{"compound": "am-InGaZnO₄", "system": "Zn atom (neighbours O at 1.91, 2.01 and 2.03 Å; H at 1.67 Å; nearest metal Zn at 2.98 Å; 1.67 Å from the defect) at interstitial H (charge -1; as H on metal; nearest metals Zn at 1.7 Å, Zn at 1.7 Å, Zn at 2.6 Å, Zn at 2.8 Å and Zn at 3.3 Å)", "method": "HSE06 ΔSCF on r²SCAN geometries", "remark": "not checked against measurements; a learned potential made the glass; usually not the lowest form at this charge; includes a lasting rearrangement of the glass; without the cell's charged background, about 0.2 eV higher per unit of positive charge", "ΔEB(Zn 2p) with respect to the pristine-film Zn average [eV]": -0.05}